Calculated properties

Within r2SCAN+rVV10, orthorhombic Cl1 Hg2 I3 in Pmm2, No. 25 is found to have a valence-band density-of-states effective mass of 1.4 m0, a valence band effective density of states Nv at room temperature of 4.1e+19 per cm³ and an energy separation between the two highest valence bands of 0.05 eV.